Relaxed structures from a DFT study of the reaction Ge-H* + TiCl4 → Ge-TiCl3* + HCl (ligand exchange on a hydrogen-ended surface) on Ge(111), with one H on each top Ge atom

They can include metastable forms and reference structures, such as a clean host or a free molecule. Learned potentials proposed many of the starting structures, and made any amorphous part.

A slab (Cl4Ge54H18Ti), relaxed in r2SCAN+rVV10 with the first 27 atoms held:
77
Lattice="11.9997 0 0 -5.9999 10.3921 0 0 0 27.5" pbc="T T F"
H 0 0 6
H 4 0 6
H 8 0 6
H -2 3.464 6
H 2 3.464 6
H 6 3.464 6
H -4 6.928 6
H 0 6.928 6
H 4 6.928 6
Ge 0 0 7.541
Ge 4 0 7.541
Ge 8 0 7.541
Ge -2 3.464 7.541
Ge 2 3.464 7.541
Ge 6 3.464 7.541
Ge -4 6.928 7.541
Ge 0 6.928 7.541
Ge 4 6.928 7.541
Ge 0 2.309 8.358
Ge 4 2.309 8.358
Ge 8 2.309 8.358
Ge -2 5.773 8.358
Ge 2 5.773 8.358
Ge 6 5.773 8.358
Ge -4 9.237 8.358
Ge 0 9.237 8.358
Ge 4 9.237 8.358
Ge 0.002 2.308 10.792
Ge 4.002 2.308 10.794
Ge 8.002 2.307 10.792
Ge -1.998 5.774 10.795
Ge 2.002 5.772 10.794
Ge 6.002 5.772 10.794
Ge -3.996 9.235 10.795
Ge 0.001 9.235 10.795
Ge 4.002 9.236 10.792
Ge 2.002 1.153 11.608
Ge 6.005 1.153 11.608
Ge 10.003 1.152 11.61
Ge 0.003 4.615 11.608
Ge 4.003 4.617 11.612
Ge 8.004 4.615 11.608
Ge -1.996 8.08 11.624
Ge 2.005 8.081 11.609
Ge 6.003 8.081 11.608
Ge 2.003 1.153 14.047
Ge 6.007 1.152 14.046
Ge 10.005 1.151 14.05
Ge 0.005 4.613 14.046
Ge 8.005 4.613 14.046
Ge 2.007 8.081 14.047
Ge 6.003 8.081 14.046
Ge 4.005 4.616 14.052
Ge -1.995 8.079 14.071
Ge 4.006 0.006 14.829
Ge -1.994 3.46 14.832
Ge 2.006 3.46 14.832
Ge 6.007 3.459 14.832
Ge 0.015 6.919 14.831
Ge 4.007 6.925 14.832
Ge 7.998 6.919 14.83
Ge -5.994 10.388 14.833
Ge 2.007 10.388 14.833
H 4.009 0.043 16.368
H -1.991 3.455 16.374
H 2.004 3.457 16.375
H 6.012 3.456 16.375
H 0.05 6.898 16.369
H 4.009 6.927 16.374
H 7.967 6.898 16.368
H -5.995 10.388 16.375
H 2.012 10.389 16.375
Cl -1.992 6.027 18.518
Cl -3.765 9.093 18.519
Cl -0.223 9.097 18.53
Ti -1.995 8.071 19.259
Cl -2 8.067 21.431

A slab (Cl4Ge54H18Ti), relaxed in r2SCAN+rVV10 with the first 27 atoms held:
77
Lattice="11.9997 0 0 -5.9999 10.3921 0 0 0 27.5" pbc="T T F"
H 0 0 6
H 4 0 6
H 8 0 6
H -2 3.464 6
H 2 3.464 6
H 6 3.464 6
H -4 6.928 6
H 0 6.928 6
H 4 6.928 6
Ge 0 0 7.541
Ge 4 0 7.541
Ge 8 0 7.541
Ge -2 3.464 7.541
Ge 2 3.464 7.541
Ge 6 3.464 7.541
Ge -4 6.928 7.541
Ge 0 6.928 7.541
Ge 4 6.928 7.541
Ge 0 2.309 8.358
Ge 4 2.309 8.358
Ge 8 2.309 8.358
Ge -2 5.773 8.358
Ge 2 5.773 8.358
Ge 6 5.773 8.358
Ge -4 9.237 8.358
Ge 0 9.237 8.358
Ge 4 9.237 8.358
Ge 0.003 2.309 10.795
Ge 4.001 2.308 10.795
Ge 8.001 2.307 10.792
Ge -1.997 5.771 10.795
Ge 2.002 5.771 10.795
Ge 6.002 5.772 10.796
Ge -3.998 9.237 10.795
Ge 0.004 9.236 10.791
Ge 4.003 9.237 10.793
Ge 2.003 1.152 11.615
Ge 6.003 1.151 11.607
Ge 10.003 1.154 11.608
Ge 0.004 4.617 11.616
Ge 4.004 4.616 11.614
Ge 8.003 4.614 11.61
Ge -1.993 8.082 11.608
Ge 2.005 8.081 11.607
Ge 6.002 8.082 11.612
Ge 6.004 1.148 14.045
Ge 10.003 1.154 14.047
Ge -1.986 8.083 14.046
Ge 2.008 8.081 14.045
Ge 2.005 1.152 14.056
Ge 0.005 4.617 14.058
Ge 4.005 4.615 14.055
Ge 8.004 4.607 14.05
Ge 6 8.085 14.054
Ge 0.002 0.002 14.836
Ge -1.994 3.459 14.839
Ge 2.006 3.461 14.839
Ge 6.004 3.453 14.834
Ge -3.99 6.924 14.796
Ge 0.013 6.928 14.835
Ge 4.005 6.924 14.837
Ge -1.992 10.389 14.836
Ge 2.006 10.388 14.83
H -3.977 6.923 16.336
H 11.988 0.009 16.376
H 6.007 3.431 16.374
H 10.002 3.448 16.38
H 2.013 3.459 16.381
H 0.026 6.939 16.376
H 3.995 6.931 16.378
H -1.979 10.387 16.377
H 2.007 10.387 16.372
Cl 6.295 5.76 18.472
Cl -2.108 5.995 18.481
Cl -4.112 8.992 18.489
Ti -3.975 6.913 19.128
Cl -3.98 6.906 21.298

A slab (Cl4Ge54H18Ti), relaxed in r2SCAN+rVV10 with the first 27 atoms held:
77
Lattice="11.9997 0 0 -5.9999 10.3921 0 0 0 27.5" pbc="T T F"
H 0 0 6
H 4 0 6
H 8 0 6
H -2 3.464 6
H 2 3.464 6
H 6 3.464 6
H -4 6.928 6
H 0 6.928 6
H 4 6.928 6
Ge 0 0 7.541
Ge 4 0 7.541
Ge 8 0 7.541
Ge -2 3.464 7.541
Ge 2 3.464 7.541
Ge 6 3.464 7.541
Ge -4 6.928 7.541
Ge 0 6.928 7.541
Ge 4 6.928 7.541
Ge 0 2.309 8.358
Ge 4 2.309 8.358
Ge 8 2.309 8.358
Ge -2 5.773 8.358
Ge 2 5.773 8.358
Ge 6 5.773 8.358
Ge -4 9.237 8.358
Ge 0 9.237 8.358
Ge 4 9.237 8.358
Ge 0.003 2.308 10.795
Ge 4.001 2.308 10.795
Ge 8.002 2.307 10.792
Ge -1.998 5.771 10.796
Ge 2.002 5.771 10.795
Ge 6.002 5.772 10.796
Ge -3.998 9.236 10.796
Ge 0.003 9.236 10.792
Ge 4.001 9.237 10.792
Ge 2.004 1.152 11.615
Ge 6.003 1.152 11.607
Ge 10.003 1.152 11.607
Ge 0.004 4.616 11.615
Ge 4.004 4.616 11.615
Ge 8.003 4.614 11.61
Ge -1.994 8.081 11.609
Ge 2.004 8.08 11.607
Ge 6.001 8.082 11.609
Ge 6.006 1.15 14.045
Ge 10.004 1.151 14.045
Ge -1.987 8.084 14.049
Ge 2.005 8.081 14.045
Ge 5.997 8.085 14.049
Ge 2.004 1.151 14.057
Ge 0.005 4.616 14.057
Ge 4.005 4.615 14.057
Ge 8.004 4.607 14.051
Ge 0.002 -0.001 14.836
Ge -1.993 3.456 14.835
Ge 2.006 3.46 14.839
Ge 6.005 3.455 14.836
Ge -3.994 6.925 14.794
Ge 0.011 6.926 14.835
Ge 4.002 6.926 14.835
Ge -1.991 10.391 14.835
Ge 2.006 10.388 14.829
H -3.993 6.927 16.334
H 4.026 0.001 16.376
H 11.989 0.001 16.377
H 6.01 3.436 16.376
H 10.006 3.439 16.376
H 2.008 3.459 16.382
H 0.025 6.936 16.376
H 3.995 6.935 16.376
H 2.009 10.387 16.371
Cl -2.167 5.898 18.443
Cl 6.227 5.843 18.454
Cl -4.018 8.993 18.472
Ti -3.984 6.907 19.101
Cl -3.977 6.89 21.271

A slab (Cl3Ge54H17Ti), relaxed in r2SCAN+rVV10 with the first 27 atoms held:
75
Lattice="11.9997 0 0 -5.9999 10.3921 0 0 0 27.5" pbc="T T F"
H 0 0 6
H 4 0 6
H 8 0 6
H -2 3.464 6
H 2 3.464 6
H 6 3.464 6
H -4 6.928 6
H 0 6.928 6
H 4 6.928 6
Ge 0 0 7.541
Ge 4 0 7.541
Ge 8 0 7.541
Ge -2 3.464 7.541
Ge 2 3.464 7.541
Ge 6 3.464 7.541
Ge -4 6.928 7.541
Ge 0 6.928 7.541
Ge 4 6.928 7.541
Ge 0 2.309 8.358
Ge 4 2.309 8.358
Ge 8 2.309 8.358
Ge -2 5.773 8.358
Ge 2 5.773 8.358
Ge 6 5.773 8.358
Ge -4 9.237 8.358
Ge 0 9.237 8.358
Ge 4 9.237 8.358
Ge 0.002 2.308 10.79
Ge 4.001 2.308 10.79
Ge 8.002 2.312 10.795
Ge -2 5.773 10.797
Ge 2.002 5.772 10.79
Ge 6.004 5.773 10.797
Ge -3.997 9.234 10.797
Ge -0.001 9.234 10.795
Ge 4.006 9.234 10.795
Ge 2.003 1.153 11.605
Ge 6.004 1.152 11.601
Ge 10.002 1.152 11.602
Ge 0.004 4.616 11.605
Ge 4.003 4.616 11.605
Ge 8.003 4.623 11.629
Ge -2.002 8.077 11.629
Ge 2.004 8.082 11.601
Ge 6.009 8.077 11.628
Ge 6.007 1.15 14.034
Ge 10.002 1.15 14.035
Ge 2.004 1.153 14.04
Ge 0.007 4.614 14.04
Ge 4.003 4.614 14.04
Ge 2.005 8.082 14.035
Ge 8.005 4.621 14.082
Ge -2 8.076 14.082
Ge 6.011 8.076 14.081
Ge 0.005 0.008 14.831
Ge 4.007 0.008 14.83
Ge -1.983 3.453 14.83
Ge 2.007 3.46 14.825
Ge 5.996 3.453 14.83
Ge 0.018 6.918 14.831
Ge 3.996 6.919 14.83
Ge 2.006 10.388 14.825
Ge -3.995 6.925 14.959
H -0.001 0.054 16.369
H 4.017 0.055 16.368
H -1.944 3.421 16.369
H 5.96 3.42 16.369
H 2.008 3.459 16.367
H 0.066 6.9 16.369
H 3.954 6.901 16.369
H 2.008 10.388 16.366
Ti -3.991 6.922 17.542
Cl 8.002 4.822 18.126
Cl -2.168 7.965 18.124
Cl 6.194 7.977 18.129

A slab (Cl3Ge54H17Ti), relaxed in r2SCAN+rVV10 with the first 27 atoms held:
75
Lattice="11.9997 0 0 -5.9999 10.3921 0 0 0 27.5" pbc="T T F"
H 0 0 6
H 4 0 6
H 8 0 6
H -2 3.464 6
H 2 3.464 6
H 6 3.464 6
H -4 6.928 6
H 0 6.928 6
H 4 6.928 6
Ge 0 0 7.541
Ge 4 0 7.541
Ge 8 0 7.541
Ge -2 3.464 7.541
Ge 2 3.464 7.541
Ge 6 3.464 7.541
Ge -4 6.928 7.541
Ge 0 6.928 7.541
Ge 4 6.928 7.541
Ge 0 2.309 8.358
Ge 4 2.309 8.358
Ge 8 2.309 8.358
Ge -2 5.773 8.358
Ge 2 5.773 8.358
Ge 6 5.773 8.358
Ge -4 9.237 8.358
Ge 0 9.237 8.358
Ge 4 9.237 8.358
Ge 0.005 2.31 10.794
Ge 3.998 2.31 10.794
Ge 8.003 2.312 10.791
Ge -1.997 5.771 10.799
Ge 2.001 5.768 10.794
Ge 6.001 5.771 10.799
Ge -3.998 9.237 10.799
Ge -0.002 9.234 10.79
Ge 4.006 9.233 10.791
Ge 2.003 1.152 11.62
Ge 6.004 1.153 11.589
Ge 10.003 1.151 11.59
Ge 0.003 4.616 11.621
Ge 4.003 4.616 11.62
Ge 8.004 4.622 11.624
Ge -2.001 8.078 11.623
Ge 2.002 8.081 11.589
Ge 6.008 8.077 11.623
Ge 6.01 1.15 14.016
Ge 10 1.147 14.017
Ge 2.002 8.085 14.016
Ge 2.004 1.151 14.063
Ge 0.004 4.615 14.064
Ge 4.004 4.616 14.064
Ge 8.006 4.614 14.076
Ge -1.995 8.08 14.075
Ge 6.004 8.079 14.077
Ge 4.02 0.008 14.83
Ge 11.992 0.006 14.832
Ge 6.003 3.444 14.832
Ge 10.008 3.441 14.831
Ge 2.006 3.459 14.845
Ge 0.02 6.93 14.832
Ge 3.986 6.931 14.829
Ge 2.005 10.388 14.808
Ge -3.995 6.924 14.923
H 2.006 10.387 16.349
H 4.077 0.047 16.366
H 11.944 0.043 16.369
H 5.998 3.376 16.368
H 10.018 3.373 16.367
H 2.008 3.458 16.386
H 0.08 6.954 16.369
H 3.924 6.956 16.366
Ti -3.994 6.922 17.49
Cl -2.177 5.844 18.03
Cl 6.164 5.887 18.027
Cl -3.978 9.036 18.021

A slab (Cl3Ge54H17Ti), relaxed in r2SCAN+rVV10 with the first 27 atoms held:
75
Lattice="11.9997 0 0 -5.9999 10.3921 0 0 0 27.5" pbc="T T F"
H 0 0 6
H 4 0 6
H 8 0 6
H -2 3.464 6
H 2 3.464 6
H 6 3.464 6
H -4 6.928 6
H 0 6.928 6
H 4 6.928 6
Ge 0 0 7.541
Ge 4 0 7.541
Ge 8 0 7.541
Ge -2 3.464 7.541
Ge 2 3.464 7.541
Ge 6 3.464 7.541
Ge -4 6.928 7.541
Ge 0 6.928 7.541
Ge 4 6.928 7.541
Ge 0 2.309 8.358
Ge 4 2.309 8.358
Ge 8 2.309 8.358
Ge -2 5.773 8.358
Ge 2 5.773 8.358
Ge 6 5.773 8.358
Ge -4 9.237 8.358
Ge 0 9.237 8.358
Ge 4 9.237 8.358
Ge 0.005 2.31 10.794
Ge 3.998 2.31 10.794
Ge 8.002 2.312 10.791
Ge -1.997 5.771 10.799
Ge 2.002 5.768 10.794
Ge 6.001 5.771 10.799
Ge -3.998 9.237 10.799
Ge -0.002 9.234 10.791
Ge 4.006 9.233 10.791
Ge 2.003 1.153 11.621
Ge 6.004 1.152 11.588
Ge 10.002 1.152 11.589
Ge 0.003 4.616 11.621
Ge 4.003 4.616 11.62
Ge 8.003 4.622 11.623
Ge -2.001 8.078 11.623
Ge 2.004 8.082 11.589
Ge 6.008 8.078 11.623
Ge 6.01 1.148 14.015
Ge 9.999 1.149 14.016
Ge 2.005 8.085 14.016
Ge 2.004 1.151 14.064
Ge 0.005 4.616 14.064
Ge 4.005 4.616 14.064
Ge 8.005 4.614 14.076
Ge -1.994 8.08 14.076
Ge 6.004 8.08 14.076
Ge 4.02 0.008 14.83
Ge 11.99 0.008 14.831
Ge 6.003 3.442 14.831
Ge 10.009 3.442 14.831
Ge 2.006 3.46 14.844
Ge 0.024 6.931 14.831
Ge 3.989 6.931 14.83
Ge 2.006 10.388 14.808
Ge -3.995 6.925 14.923
H 2.008 10.388 16.349
H 4.076 0.047 16.367
H 11.938 0.047 16.367
H 5.997 3.372 16.367
H 10.018 3.374 16.367
H 2.008 3.459 16.386
H 0.087 6.957 16.367
H 3.93 6.956 16.367
Ti -3.989 6.921 17.488
Cl -2.156 5.869 18.026
Cl 6.183 5.861 18.022
Cl -3.996 9.034 18.022

A slab (Cl3Ge54H17Ti), relaxed in r2SCAN+rVV10 with the first 27 atoms held:
75
Lattice="11.9997 0 0 -5.9999 10.3921 0 0 0 27.5" pbc="T T F"
H 0 0 6
H 4 0 6
H 8 0 6
H -2 3.464 6
H 2 3.464 6
H 6 3.464 6
H -4 6.928 6
H 0 6.928 6
H 4 6.928 6
Ge 0 0 7.541
Ge 4 0 7.541
Ge 8 0 7.541
Ge -2 3.464 7.541
Ge 2 3.464 7.541
Ge 6 3.464 7.541
Ge -4 6.928 7.541
Ge 0 6.928 7.541
Ge 4 6.928 7.541
Ge 0 2.309 8.358
Ge 4 2.309 8.358
Ge 8 2.309 8.358
Ge -2 5.773 8.358
Ge 2 5.773 8.358
Ge 6 5.773 8.358
Ge -4 9.237 8.358
Ge 0 9.237 8.358
Ge 4 9.237 8.358
Ge 0.006 2.31 10.794
Ge 3.998 2.311 10.794
Ge 8.002 2.312 10.79
Ge -1.997 5.771 10.799
Ge 2.002 5.768 10.794
Ge 6.002 5.771 10.799
Ge -3.998 9.237 10.799
Ge -0.001 9.234 10.791
Ge 4.007 9.233 10.791
Ge 2.004 1.153 11.621
Ge 6.004 1.152 11.588
Ge 10.002 1.151 11.589
Ge 0.004 4.617 11.62
Ge 4.003 4.617 11.62
Ge 8.004 4.621 11.624
Ge -2.001 8.078 11.623
Ge 2.004 8.082 11.589
Ge 6.008 8.077 11.624
Ge 6.01 1.149 14.015
Ge 10.001 1.149 14.017
Ge 2.005 8.085 14.017
Ge 2.004 1.151 14.064
Ge 0.006 4.615 14.063
Ge 4.005 4.617 14.063
Ge 8.005 4.615 14.077
Ge -1.994 8.079 14.076
Ge 6.005 8.08 14.076
Ge 4.02 0.008 14.83
Ge 11.992 0.007 14.832
Ge 6.003 3.443 14.831
Ge 10.01 3.442 14.831
Ge 2.007 3.461 14.844
Ge 0.023 6.93 14.831
Ge 3.989 6.931 14.83
Ge 2.006 10.389 14.807
Ge -3.994 6.925 14.924
H 2.007 10.387 16.349
H 4.077 0.046 16.367
H 11.941 0.045 16.368
H 5.996 3.375 16.368
H 10.021 3.375 16.368
H 2.009 3.46 16.386
H 0.085 6.954 16.368
H 3.93 6.954 16.367
Ti -3.989 6.92 17.49
Cl -2.162 5.861 18.03
Cl 6.178 5.868 18.026
Cl -3.985 9.033 18.027
